Within DFT (r2SCAN), N_O in low-density a-InGaZnO4 (5.24 g/cm³) (at an O site originally bonded to Ga at 1.91 Å, Zn at 1.95 Å, In at 2.17 Å, Fermi level at the conduction band minimum, against ½N2 and ½O2) (remark: a learned potential made the glass; not checked against measurements, and a related check on crystals missed; one site in one model; the holes would rather be in the valence band) is found to have a formation energy (charge +1) of 6.14 eV. Within DFT (LDA), silicon-doped HfO2, antipolar orthorhombic phase (Pbca), dopant concentration 18.8% of cation sites (stress-free, one quasi-random Hf26Si6O64 cell) (remark: not checked against measurements; the monoclinic phase is strongly distorted) is found to have an energy relative to the monoclinic phase of 96.2 meV per formula unit. RuO4 adsorbed on a full inhibitor layer of butyl(dimethylamino)dimethylsilane (bound by SiMe2(nBu)(NMe2) + H* → SiC6H15* + C2H7N; 2.1 per nm²), less one molecule per cell, on amorphous SiO2 with 4.1×10¹⁴ OH/cm² (1.45 nm² cell) was studied in r2SCAN+rVV10 (remark: one patch of a glass that a learned potential made; the slab has a lower form), where its shortest distance from the molecule's Ru to the surface's O equals 3.22 Å, its height of the precursor's Ru above the undisturbed layer's top heavy atom equals -3.0 Å and its net Bader charge of the adsorbed molecule equals -0.03 e. CH3CH(CH3)OH(ads) → CH3CH(CH2)OH(ads) + H(ads) on the Mo(110) surface was studied in rev-vdW-DF2, where its C-H distance in the transition state (breaking bond) equals 1.54 Å, its magnitude of the transition state's imaginary frequency (rigid slab) equals 1042 cm-1, its net Bader charge on the adsorbate in the transition state equals -0.47 e and its zero-point correction to the forward barrier equals -0.19 eV. Within RPBE//r2SCAN+rVV10, the reaction AsH2* + H* → AsH* + H2(g) (elimination from an adsorbed fragment; the group's H leaves with the other site's H) at two bonded surface atoms (Si-AsH2 and Si-H) on otherwise passivated Si(110):H surface (1.25 nm² cell) (remark: not checked against measurements; a spin crossing wasn't calculated; the path's product lies well above the lowest) is found to have a reverse barrier (from the adsorbed products) of 0.10 eV. The reaction [C2H5S]* + Ru(tmm)(CO)3 → [C2H5S]Ru(tmm)(CO)2* + CO (Ru(tmm)(CO)3 = tricarbonyl(trimethylenemethane)ruthenium) at a full inhibitor layer of ethanethiol (bound by EtSH → C2H5S* + ½ H2; 5.0 per nm²) on clean TiN (100) facet (1.78 nm² cell, gas at 10 Pa) was studied in transition-state theory on optB88-vdW//r2SCAN+rVV10 (remark: not checked against measurements; an unconfirmed saddle; its electronic state is in doubt; other bonds change too; with estimated vibrations), where its log10 of the net rate per site in s⁻¹, ignoring competing reactions (150 °C) equals -20.5, its log10 of the net rate per site in s⁻¹, ignoring competing reactions (250 °C) equals -17.0 and its log10 of the net rate per site in s⁻¹, ignoring competing reactions (350 °C) equals -14.7. Cd on Si's site in 3C-SiC (space group F-43m) (charge -2, no free-carrier scattering, 1e20 defects/cm³) was studied in HSE06 (partly with r2SCAN force constants) + T-matrix and Boltzmann transport (remark: the same calculation in r2SCAN missed its lab check on dopants that give free carriers; the defect's scattering is probably a little low; may not be converged in the phonon mesh; from a small supercell, whose images affect the defect strongly), where its reduction of the lattice thermal conductivity at 300 K equals 61 % and its added thermal resistivity at 300 K equals 2.9 m K/kW. Within RPBE//PBE0-D3(BJ), the gas-phase reaction AlH2(CH3) → AlH(CH2) + H2 (remark: not checked against measurements) is found to have a reaction enthalpy at 298 K of 247.0 kJ/mol. The reaction N-H* + MoO2Br2 → N-MoO2Br* + HBr at a full inhibitor layer of acetylacetone (enol) (bound by Hacac + NH2* → C5H7O2* + NH3; 3.4 per nm²) on a-Si3N4 slab terminated by NH2 (4.3 nm⁻²) and NH (4.3 nm⁻²) (1.16 nm² cell, gas at 10 Pa) was studied in transition-state theory on optB88-vdW//r2SCAN+rVV10 (remark: not checked against measurements; a higher saddle may lie on the way; an unconfirmed saddle; its edge-sharing tetrahedra may be unusually reactive; one patch of a glass that a learned potential made; the slab has a lower form; with estimated vibrations), where its Arrhenius activation energy of the reaction from the adsorbed state (400 °C) equals 2.42 eV, its log10 of the rate constant of the reaction from the adsorbed state in s⁻¹ (400 °C) equals -4.9 and its log10 of the reaction probability per collision (400 °C) equals -15.0. gaseous RuFCl (name: chlorofluororuthenium) was studied in PBE0-D3(BJ)//ωB97X-D3(BJ) (remark: not checked against measurements), where its vertical ionization energy equals 10.29 eV, its adiabatic ionization energy equals 10.01 eV, its vertical electron affinity equals 2.07 eV, its adiabatic electron affinity equals 2.14 eV and its anion vertical detachment energy equals 2.25 eV. the substitution equilibrium [In(H2O)6]³⁺ + I⁻ ⇄ [InI(H2O)5]²⁺ + H2O in aqueous medium was studied in ωB97M-V/C-PCM//B3LYP-D4 with no outer waters (remark: the same calculation in ωB97M-V/SMD missed its lab check), where its log10 of the binding constant at 25 °C equals 11.9. the gas-phase dissociative ionization e⁻ + GaCl2(NEt2) → GaCl(NEt2) + Cl⁺ + 2 e⁻ was studied in B2GP-PLYP-D3(BJ)//ωB97X-D3(BJ) (remark: not checked against measurements), where its thermochemical threshold energy at 0 K equals 17.22 eV.